{"formula": "Ag3SO4F", "sg": "P-43m, cubic", "case": "biaxially strained by -2.4% in the (001) plane", "xc": "PBEsol", "mean electron mass [m_e]": 0.42}
{"formula": "Ga2S2Te", "sg": "I41md", "xc": "PBEsol", "volume [Å³/atom]": 25.1}
{"formula": "Co3N", "sg": "P6322", "case": "-1% biaxial strain in the (11-20) plane", "xc": "vdW-DF2", "calculated band gap [eV]": 0.00}
{"formula": "TaNbRh6", "sg": "P4/mmm, tetragonal", "case": "biaxially strained by -1.5% in the (001) plane", "xc": "PBEsol", "density of states within about 0.2 eV of the Fermi level [states/eV per atom]": 0.523, "energy relative to the unstrained cell [meV/atom]": 10.30, "mean in-plane stress, positive in tension [GPa]": -7.667}
{"formula": "Cs2GeClBr3", "sg": "Immm, orthorhombic", "case": "biaxially strained by -3% in the (001) plane", "xc": "PBEsol", "calculated band gap [eV]": 0.92}
{"formula": "LiO3 (lithium ozonide)", "sg": "Imm2, orthorhombic", "xc": "r2SCAN", "density of states within about 0.2 eV of the Fermi level [states/eV per atom]": 0.188, "mean Fermi velocity [10⁵ m/s]": 3.547}
{"formula": "CoZnAl2", "sg": "Cmcm", "xc": "r²SCAN+rVV10", "net moment [μB/atom]": 0.11}
{"formula": "CdTiO3", "sg": "Pnma", "case": "+1.6% uniaxial strain along [001]", "xc": "mBJ", "onset of strong absorption (10 per μm) [eV]": 3.470, "reflectance at 589 nm [%]": 17.37, "refractive index at 589 nm": 2.429, "extinction coefficient at 589 nm": 0.000, "refractive index at 193 nm": 1.799, "extinction coefficient at 193 nm": 1.212}
{"formula": "Ba4Sr3MgGe4", "sg": "Pm, monoclinic", "case": "biaxially strained by +1.5% in the (001) plane", "xc": "MACE-MPA-0+D3(BJ) (machine-learned potential)", "volume [Å³/atom]": 33.6}
{"formula": "C22H12N2O2S", "sg": "P-1", "case": "at 0.5 GPa", "xc": "rVV10", "remark": "doubtful", "mean electron mass [m_e]": 4.75}
{"formula": "Ca2SF2", "sg": "P-3m1", "xc": "SevenNet-l3i5 (machine-learned potential)", "bulk modulus [GPa]": 61}
{"formula": "Hf2N (dihafnium nitride)", "sg": "I41/amd, tetragonal", "xc": "PBEsol", "reflectance at 589 nm [%]": 51.44, "refractive index at 589 nm": 2.956, "extinction coefficient at 589 nm": 2.950, "refractive index at 193 nm": 2.351, "extinction coefficient at 193 nm": 1.773}
{"formula": "AgGa2PSe2", "sg": "I-4m2, tetragonal", "case": "biaxially strained by +1% in the (001) plane", "xc": "r2SCAN", "volume [Å³/atom]": 23.5}
{"formula": "VGeO4", "sg": "I-4, tetragonal", "xc": "r2SCAN", "volume [Å³/atom]": 17.8}
{"formula": "cubic BTO", "sg": "Pm-3m, cubic", "case": "pressure: 16 GPa", "xc": "PBEsol", "calculated smallest direct gap [eV]": 1.936, "measured": "BaTiO3 (Pm-3m) at ambient pressure: band gap = 3.41 eV (thermal gap from high-temperature equilibrium conductivity (above 600 C), conductivity minimum vs PO2)"}
{"formula": "VSe (vanadium monoselenide)", "sg": "P63/mmc, hexagonal", "case": "+2.4% equibiaxial strain in (10-10), other strain components zero", "xc": "v2-sregTM", "remark": "not the ground state", "density of states within about 0.2 eV of the Fermi level [states/eV per atom]": 0.212, "mean Fermi velocity [10⁵ m/s]": 2.327, "spin polarisation near the Fermi level [%]": 23.75, "largest spin moment on one atom [μB]": 2.590}
{"formula": "Hf8Ru3Pt", "sg": "P4/mmm, tetragonal", "xc": "PBEsol+DMFT", "largest lasting moment of a d shell in the paramagnet [μB]": 0.077, "largest instantaneous moment of a d shell [μB]": 1.461, "mass enhancement of the quasiparticles": 1.032}
{"formula": "CsVAs2S7", "sg": "C2, monoclinic", "xc": "r2SCAN", "largest spin moment on one atom [μB]": 1.814}
{"formula": "ilmenite CdSnO3", "sg": "R-3", "case": "+2.4% uniaxial strain along [1-100]", "xc": "PBEsol", "remark": "doubtful", "hole mass (harmonic mean over directions) [m_e]": 3.008}
{"formula": "Ru4Co5", "sg": "I4/mmm, tetragonal", "xc": "SevenNet-l3i5 (machine-learned potential)", "remark": "doubtful: it relaxed to a cell whose proportions differ from the given one's by over 8%", "bulk modulus [GPa]": 232}
{"formula": "Co3PdNi2", "sg": "P2/m, monoclinic", "xc": "EAM (force field)", "volume [Å³/atom]": 11.8}
{"formula": "infinite-layer LaNiO2", "case": "pressure: 15 GPa", "xc": "PBEsol", "remark": "doubtful", "volume [Å³/atom]": 11.7}
{"formula": "PtNO2F6", "sg": "Cmmm", "case": "at 4 GPa", "xc": "TM", "density of states within about 0.2 eV of the Fermi level [states/eV per atom]": 0.565, "spin polarisation near the Fermi level [%]": -78.67, "largest spin moment on one atom [μB]": 0.457}
{"formula": "Ba2NiP2", "sg": "I4/mmm, tetragonal", "xc": "r2SCAN", "net moment [μB/atom]": 0.39}
{"formula": "C6N6O3", "sg": "P21/c, monoclinic", "case": "pressure: 2 GPa", "xc": "HSEsol", "calculated smallest direct gap [eV]": 4.897}
{"formula": "Si3Sb4", "sg": "P-43m", "xc": "r2SCAN", "energy of formation [eV/atom]": 0.20}
{"formula": "Ta2Co3Si", "sg": "P63/mmc, hexagonal", "xc": "r2SCAN", "density [g/cm³]": 12.56, "mean distance to the nearest neighbour [Å]": 2.461, "lattice constant a [Å]": 4.804, "lattice constant c [Å]": 7.499, "mean distance from the Ta site to its 16 nearest neighbours [Å]": 2.804}
{"formula": "AuBiAs", "sg": "P213, cubic", "xc": "WC", "energy of formation [eV/atom]": 0.05}
{"formula": "SrAuAs", "sg": "P-6m2", "xc": "PBEsol", "energy of formation [eV/atom]": -0.91}
{"formula": "W3Pb", "sg": "Pm-3n, cubic", "xc": "r2SCAN", "Poisson's ratio (Hill average)": 0.333, "longitudinal speed of sound in a polycrystal [km/s]": 4.508, "transverse speed of sound in a polycrystal [km/s]": 2.257, "elastic Debye temperature [K]": 291.3}
{"formula": "BaPdBN", "sg": "P4/nmm, tetragonal", "case": "using the CaPdBN cell parameters", "xc": "PBEsol", "density of states within about 0.2 eV of the Fermi level [states/eV per atom]": 0.168}
{"formula": "ε-Au3In", "xc": "MACE-MPA-0 (machine-learned potential)", "energy of formation [eV/atom]": -0.13}